Calculated properties

When MoGe (space group P213) is calculated with MACE-MPA-0 (machine-learned potential), the highest phonon frequency at q = 0 for the cell used in the calculation is 256.8 1/cm. When Pb₃CdTe₄ (space group #74) is calculated with PET-OMat-S (machine-learned potential), the highest phonon frequency at q = 0 for the cell used in the calculation is 115.2 1/cm and the relative energy E_rel (reference: P4/mmm ordering) is -5.608 meV per atom. We ran r2SCAN+rVV10 on NaCl-type SnSe and found that its highest phonon frequency at q = 0 for the cell used in the calculation is 81.99 1/cm. When a 2D slab of MgO is calculated with CHGNet 0.3.0 (machine-learned potential), the highest phonon frequency at q = 0 for the cell used in the calculation is 639.9 1/cm. When fcc Ru is calculated with PET-OMat-S (machine-learned potential), the highest phonon frequency at q = 0 for the cell used in the calculation is 131.5 1/cm. When AgFeO₂ (space group #63) (+3% uniaxial strain along [100]) is calculated with PBE, the highest phonon frequency at q = 0 for the cell used in the calculation is 583.9 1/cm, the highest spin moment of any atom is 3.644 μB and the ΔE vs. the undeformed cell is 4.668 meV per atom. We ran PBE on cubic perovskite TlNiF₃ (space group #221) and found that its highest phonon frequency at q = 0 for the cell used in the calculation is 405.3 1/cm and its highest spin moment of any atom is 1.623 μB. When CdO (space group #225) is calculated with PBEsol, the highest phonon frequency at q = 0 for the cell used in the calculation is 432.3 1/cm. When SnSi₃O₈ (space group #71) is calculated with rigid-ion Morse (force field), the highest phonon frequency at q = 0 for the cell used in the calculation is 1022 1/cm and the relative energy E_rel (reference: Cmmm ordering) is -2.948 meV per atom. When Fe (space group #139) (+2.4% biaxial strain in the (001) plane) is calculated with EAM (force field) (remark: doubtful: it relaxed to a cell whose proportions differ from the given one's by over 8%), the highest phonon frequency at q = 0 for the cell used in the calculation is 332.4 1/cm, the ΔE vs. the undeformed cell is -11.48 meV per atom and the average in-plane normal stress (+ tensile, − compressive) is -9.750 GPa. We ran PET-OMat-S (machine-learned potential) on VN (space group #139) (on the lattice of CrN) and found that its highest phonon frequency at q = 0 for the cell used in the calculation is 534.0 1/cm. We ran MACE-MPA-0 (machine-learned potential) on HfGeSi2O8 (space group P2221) and found that its highest phonon frequency at q = 0 for the cell used in the calculation is 935.5 1/cm and its relative energy E_rel (reference: C222 ordering) is -21.27 meV per atom. We ran PET-OMat-S (machine-learned potential) on In₂TeS (space group #38) and found that its highest phonon frequency at q = 0 for the cell used in the calculation is 296.5 1/cm and its relative energy E_rel (reference: Fmmm ordering) is 0.633 meV per atom. When Sn2SiGeO8 (space group Pmmn) is calculated with rigid-ion Morse (force field), the highest phonon frequency at q = 0 for the cell used in the calculation is 966.1 1/cm and the relative energy E_rel (reference: Imm2 ordering) is -3.448 meV per atom. When rock-salt CuO is calculated with CHGNet 0.3.0 (machine-learned potential), the highest phonon frequency at q = 0 for the cell used in the calculation is 430.0 1/cm. We ran PET-MAD-S 1.6 (machine-learned potential) on ReMoO₆ (space group #129) and found that its highest phonon frequency at q = 0 for the cell used in the calculation is 993.3 1/cm and its relative energy E_rel (reference: P4212 ordering) is -13.55 meV per atom. We ran MACE-MPA-0 (machine-learned potential) on tetragonal CaTiO₃ (space group #140) (on the lattice of SrTiO3) and found that its highest phonon frequency at q = 0 for the cell used in the calculation is 752.7 1/cm. We ran PET-MAD-S 1.6 (machine-learned potential) on LiGaS₂ (space group #38) and found that its highest phonon frequency at q = 0 for the cell used in the calculation is 401.4 1/cm. When Pd (space group Fm-3m) is calculated with PBE, the highest phonon frequency at q = 0 for the cell used in the calculation is 208.9 1/cm. When rutile WO₂ is calculated with r2SCAN, the highest phonon frequency at q = 0 for the cell used in the calculation is 730.3 1/cm. When MnSe (space group #166) (+1% biaxial strain in the (11-20) plane) is calculated with PBEsol, the highest phonon frequency at q = 0 for the cell used in the calculation is 171.8 1/cm, the highest spin moment of any atom is 4.076 μB, the ΔE vs. the undeformed cell is 1.563 meV per atom and the average in-plane normal stress (+ tensile, − compressive) is 1.335 GPa. When MgCl₂ (space group #12) (on the lattice of CoCl2) is calculated with r2SCAN+rVV10, the highest phonon frequency at q = 0 for the cell used in the calculation is 383.6 1/cm. We ran SevenNet-l3i5+D3(BJ) (machine-learned potential) on KNaCoF₄ (space group #42) and found that its highest phonon frequency at q = 0 for the cell used in the calculation is 533.0 1/cm.